DFT results

AM05 gives HgCdSTe [R3m] (remark: doubtful: it includes the strain energy of another functional's geometry) a ΔHf of -0.26 eV per atom.